Calculated properties

Compound	Space group	System	Theory	Remark	Result	measured
Ta2Au3Cu3Se8	C222	-	HSE06	-	computed band gap 1.7 eV	-
Cd6Cs6Te11	Pmc21	gap: HSE06, wavelength: 589, thickness: 500	r2SCAN+rVV10 with independent particles and HSE06's gap, at long wavelengths	-	long-wave refractive index by independent particles 2.44; long-wave birefringence by independent particles 0.293	-
RhLi4H4	I4/m	spin-orbit: if heavy	linear response in r2SCAN	-	electron-phonon coupling λ 0.32	-
LaSrC4 (100)	I41/amd	-	r2SCAN	-	work function 2.3 eV	-
IrRhP (100)	F-43m	-	r2SCAN	-	surface energy 2.0 J/m2	-
Nb7Cu3O19 (20-1)	C2	-	r2SCAN+U	may be polar	surface energy 0.9 J/m2	-
HfCa2O4	Pbam	temperature: 300	HSE06	-	lattice thermal conductivity in its best direction at 300 K by the Boltzmann equation in HSE06 13.97 W/(m K); mean lattice thermal conductivity with one isotope of each element at 300 K by the Boltzmann equation in HSE06 8.69 W/(m K); share of the heat-carrying phonons' scattering that is by four-phonon collisions at 300 K by the Boltzmann equation in HSE06 5.9 %; free path beyond which half of the heat is carried at 300 K by the Boltzmann equation in HSE06 23.0 nm; lattice thermal conductivity along a at 300 K by the Boltzmann equation in HSE06 6.22 W/(m K); lattice thermal conductivity along b at 300 K by the Boltzmann equation in HSE06 5.68 W/(m K)	-
δ-zirconium dihydride	-	-	r2SCAN	-	density 5.61 g/cm³; energy above competing phases 10 meV/atom; cohesive energy 4.07 eV/atom; states at Fermi level 0.52 per eV per atom	ZrH2 (I4/mmm): cohesive energy 4.19 eV per atom; ZrH2 (fct, I4/mmm): density 5.61 g/cm³
TlBaTiTaO6	R3m	-	r2SCANh	-	magnetic moment 0.0 μB/atom	-
SiC (silicon carbide)	R-3m	temperature: 900, bands: hse06, carriers: holes, doping: 19	r2SCAN's bands fitted to HSE06's (with spin-orbit coupling)	-	band gap of the bands used, in HSE06 with spin-orbit coupling 1.78 eV	-
BAsO3	P213	-	r2SCAN	-	magnetic moment 0.0 μB/atom	-
ThCr2Si2-type RbCo2Se2	I4/mmm	-	r2SCAN	-	magnetic moment 0.0 μB/atom	-
MgAgLuTe3	P3m1	-	r2SCAN	-	formation energy -1.0 eV/atom	-
TiMg2Cl6	P-31m	element: Ti	r2SCAN+U (U by linear response)	-	band gap by r2SCAN+U, with its own U and no V 4.93 eV	-
Mo2V4C5	C2/m	-	PBEsol	-	volume 10 Å³/atom	-
SnNa4GeBr2Cl6	Cm	-	r2SCAN+rVV10	-	bulk modulus 19 GPa	-